First-principles data

Within r2SCAN+U, quadruple perovskite PrMn7O12 (C2/m, No. 12) is found to have a DOS at the Fermi level of 0.14 per eV per atom.
Within r2SCAN, F2 K1 N1 O1 (Pnma, No. 62) is found to have a magnitude of the N quadrupole coupling constant of 6.25 MHz, a N NQR frequency ν_NQR (highest line) of 4.70 MHz, an EFG tensor eigenvalue Vzz for O of 2.73 ×10²¹ V/m², an EFG asymmetry (O) of 0.00, a magnitude of the O quadrupole coupling constant of 1.69 MHz and an O NQR frequency ν_NQR (highest line) of 0.507 MHz.
1T-MoS2 was studied in r2SCAN+rVV10 (remark: metallic, and in good metals electrons carry most of the heat), where its bulk-to-shear modulus ratio equals 1.36, its speed of sound (longitudinal) equals 4.55 km/s, its vt equals 2.77 km/s, its Debye-averaged speed of sound equals 3.06 km/s, its ΘD equals 349 K and its theoretical minimum κL equals 0.82 W m⁻¹ K⁻¹. In the lab, MoS2 (P63/mmc) shows a Debye temperature of 290 K (calorimetric, Debye fit near T = 0.3 theta). In the lab, MoS2 (molybdenite, P63/mmc) shows a longitudinal speed of sound of 3.9 km/s and a transverse speed of sound of 1.85 km/s.
Within r2SCAN+U+rVV10, Ni2 O5 Zn1 (Pmmn, No. 59) is found to have a DOS at the Fermi level of 0.14 per eV per atom.